Calculated properties

With HSE06+D3, we obtain for P1 Tc1 (F-43m, No. 216) a calculated direct band gap of 0.68 eV, a bandgap calculated with spin–orbit coupling (SOC) of 0.33 eV, a density of 6.37 g/cc and a formation energy ΔEcp relative to the most competing phases of 437 meV atom⁻¹.
With HSE06 hybrid DFT, we obtain for K3 O14 V5 (P-1, No. 2) a calculated direct band gap of 3.66 eV.
Calculations on As4 Ga6 O15 (P-1, No. 2) with HSE06 hybrid DFT yield a calculated direct band gap of 5.04 eV.
Calculations on Nb1 O6 Ta1 Zn1 (P1, No. 1) with r2SCAN meta-GGA yield a calculated direct band gap of 4.18 eV and a bandgap calculated with spin–orbit coupling (SOC) of 3.97 eV.
Calculations on S3 Sb1 Sc1 (Pnma, No. 62) with HSE06 hybrid DFT yield a calculated direct band gap of 1.22 eV.
Calculations on Br2 Ti1 (P63/mmc, No. 194) with HSE06 hybrid DFT yield a calculated direct band gap of 1.18 eV.
With r²SCAN0, we obtain for LuCl3 (R-3c) a calculated direct band gap of 7.53 eV, a density of 4.34 g/cc and a formation energy ΔEcp relative to the most competing phases of 25 meV atom⁻¹. As measured, LuCl3 (C2/m) has a density of 3.98 g/cm³.
With HSE06 hybrid DFT, we obtain for KAl2GeAs (P3m1) a calculated direct band gap of 0.72 eV.